Computed values

| Crystal | Symmetry | Case | Method | Remark | Result |
|---|---|---|---|---|---|
| alpha-BiTaO$_{4}$ | - | Ta$_{\mathrm{i}}$, in the growth that favours it most | r2SCAN with HSE06 band edges | further charges may be stable | E$_{form}$ at the VBM (q = +2) -0.60 eV |
| MgOs3B4 | Cmcm | - | HSE06 + spin-orbit coupling | - | Seebeck coefficient S (undoped, DOS scattering, 300 K) -4 μV K⁻¹; Seebeck coefficient S (undoped, DOS scattering, 600 K) -8 μV K⁻¹; Seebeck coefficient S (undoped, DOS scattering, 900 K) -9 μV K⁻¹ |
| ordered Mg$_{0.25}$Cd$_{0.75}$O | Pmmm | Cl$_{\mathrm{O}}$, site 2s at 0.5 0 0.22 | r2SCAN with HSE06 band edges | further charges may be stable | (+/0) defect level above the top of the valence band 1.28 eV |
| TbIr3B2 | P6/mmm | - | DFT-r2SCAN | - | modulus of the boron nuclear quadrupole coupling e²Qq/h 0.293 MHz; highest ν$_{NQR}$(B) 0.147 MHz |
| actinium copper oxide (Ac$_{2}$Cu$_{2}$O$_{5}$) | C2/m | - | r2SCAN shifted to the HSE06 gap | - | Abbe number V$_{d}$ 5.8 |
| La-Ir-Cu-Sn compound La$_{2}$IrCuSn$_{4}$ | Amm2 | recoil-free γ-ray resonance absorption by iridium-193 | DFT-r2SCAN | - | Ir quadrupole splitting -0.39 mm/s; electric field gradient V$_{zz}$ at Ir -2.56 ×10²¹ V/m²; quadrupole asymmetry parameter for iridium 0.09 |
| Ga$_{2}$Te$_{2}$S | Cc | - | r2SCAN+rVV10 | - | rms displacement u$_{rms}$ of Ga along [100] at T = 298 K 0.116 angstrom; rms vibrational amplitude of Ga in the b direction at 298 K 0.111 angstrom; u$_{rms}$,∥c(Ga, 298 K) 0.112 angstrom; rms displacement u$_{rms}$ of Te along [100] at T = 298 K 0.111 angstrom; rms vibrational amplitude of Te in the b direction at 298 K 0.107 angstrom; u$_{rms}$,∥c(Te, 298 K) 0.103 angstrom |
| TaON | C2/m | C on N's site, site 4i at 0.26 0 0.15, in the growth that favours it most | r2SCAN with HSE06 band edges | further charges may be stable | E$_{form}$ at the VBM (q = +2) 0.15 eV |
| amorphous Fe$_{0.62}$B$_{0.26}$Nb$_{0.12}$ alloy | - | - | DFT-r2SCAN | a learned potential made the glass; the density missed its lab check | E 173.295 GPa; mean coordination by solid-angle shells 11.935; mean bond length by solid-angle shells 2.493 Å |
| VRuAs | F-43m | - | HSE06 + spin-orbit coupling | - | Seebeck coefficient S (undoped, DOS scattering, 600 K) -32 μV K⁻¹; Seebeck coefficient S (undoped, DOS scattering, 900 K) 54 μV K⁻¹ |
| SrPtWO6 | P312 | - | DFT-r2SCAN | - | u$_{rms}$,∥c(O, 298 K) 0.102 angstrom; 298 K rms displacement ⟨u_⊥c²⟩^(1/2) of oxygen atoms 0.090 angstrom |
| Ni-Cu-Au compound NiCu$_{2}$Au$_{4}$ | I4/mmm | recoil-free γ-ray resonance absorption by gold-197 | DFT-r2SCAN | - | Au quadrupole splitting 1.74 mm/s; electric field gradient V$_{zz}$ at Au 16.3 ×10²¹ V/m²; quadrupole asymmetry parameter for gold 0.14 |
| Ca$_{2}$NF | Fd-3m | N$_{\mathrm{F}}$, in the growth that favours it most | r2SCAN with HSE06 band edges | further charges may be stable | ΔH$_{f}$ (E$_{F}$ = E$_{VBM}$ + E$_{g}$/2) 0.61 eV |
| YIn | Cmcm | - | DFT-r2SCAN | - | Curie transition temperature 46 K; magnon stiffness constant D 968 meV Å²; exchange stiffness 1.4 pJ/m |
| strontium magnesium molybdenum nitride (SrMg$_{2}$MoN$_{4}$) | Pmn2$_{1}$ | - | DFT-r2SCAN | - | polaron effective mass m*$_{p}$ (electron) 4.5 m_0 |
| MgSnAsP | I2$_{1}$2$_{1}$2$_{1}$ | - | r2SCAN+rVV10 | - | 1D u$_{rms}$(Mg) at 0 K 0.061 angstrom; 1D u$_{rms}$(Sn) at 0 K 0.039 angstrom; 1D u$_{rms}$(As) at 0 K 0.044 angstrom; 1D u$_{rms}$(P) at 0 K 0.052 angstrom |